DFT results

According to r2SCAN+rVV10, the reaction N-SiH2I* + NH3 → N-SiH2(NH2)* + HI (co-reactant's ligand exchange; following N-H* + SiH2I2 → N-SiH2I* + HI; the grafted Si is bonded to one NH of the surface) on β-Si3N4(0001) with 6.0 NH2 and 6.0 NH per nm² (1.50 nm² cell) has a bond distance of the new Si-N bond in the product state of 1.73 Å.
According to r2SCAN+rVV10, the etch step (*Si)3SiF + NH3(g) → (*Si)3Si(NH2) + HF(g) (NH3 replacing F) on F-Si(111) surface with each top Si atom singly terminated (1.15 nm² cell) has a product Si-N bond length (new bond) of 1.71 Å.
At the r2SCAN+rVV10 level, the reaction N-H* + Si2Cl6 → N-Si(SiCl3)Cl2* + HCl (first ligand exchange; SiCl3 = trichlorosilyl) on α-cristobalite SiO2(101) with 4.9 NH2 per nm² (1.63 nm² cell) (remark: the surface is metastable, as it has a lower form) shows a bond distance of the new Si-N bond in the product state of 1.68 Å.